Computed values

Crystal  Space group  System  Functional  Remark  Result
Rh₂Ni₃  -  film, in (001) orientation,, ~13 Å thick ({110} of the parent cubic lattice), outermost Ni replaced by Pt  HSE06 hybrid DFT  -  magnetic moment 1.03 μB/atom
Li₂La₄AgAuO₄Se₄  I4̄2m, tetragonal  -  DFT (PBEsol)  -  formation energy per atom -2.26 eV per atom
RuZnCd5  Immm  -  r2SCAN+SOC  -  DOS near EF (about ±0.4 eV) 0.398 states/eV per atom
Ta2RuSi2  C2/m  -  SevenNet-l3i5 (machine-learned potential)  -  VRH shear modulus G 67.22 GPa; VRH Young's modulus 182.4 GPa; νH 0.357; polycrystalline longitudinal sound velocity 5.185 km s⁻¹; S-wave velocity of the polycrystalline material 2.445 km s⁻¹; Debye temperature from elastic constants 329.7 K
wolframite-type scandium tantalate  P2/c, monoclinic  substitutional Pt on the Sc site, 1 of 4 replaced  HSE06 hybrid DFT  -  cell length a 4.789 angstrom; lattice parameter b 5.722 angstrom; c lattice constant 5.100 angstrom; average distance from the dopant site to its 6 nearest neighbors 2.109 angstrom; relative change in volume per atom 0.188 %
MgPbSSe  P2/m  -  r2SCAN meta-GGA  -  cell length a 6.956 angstrom; lattice parameter b 4.018 angstrom; c lattice constant 7.123 angstrom
RuRhNi₂  I4̄m2, tetragonal  -  BLYP  -  DOS near EF (about ±0.2 eV) 1.092 states/eV per atom; ⟨vF⟩ 3.381 10⁵ m/s
Ti3NbFe2  P4/mmm  -  DFT (PBEsol)  without LO-TO splitting  highest phonon wavenumber at q = 0 (without LO–TO splitting) 347 cm⁻¹
Ca3N  P63/mcm  C substituting for N, 1 in 6  r2SCAN meta-GGA  -  DOS near EF (about ±0.4 eV) 0.503 states/eV per atom
LaPdAuGe₂  P4/nmm, tetragonal  (100) slab, slab thickness = 6.6 Å  r2SCAN meta-GGA  -  mean nearest-neighbour distance 2.658 angstrom; height difference between the highest and lowest nuclei in the film 4.667 angstrom; minimum interatomic distance 2.446 angstrom
ZnC4H2O4  C2/c  Si substituting for C (next to 1 H), 1 in 16  DD-r2SCANH  -  theoretical largest Eg near the Fermi energy 5.316 eV; theoretical energy gap between occupied and unoccupied states 5.316 eV
simple cubic polonium  -  -  DFT (PBEsol)  -  νH 0.404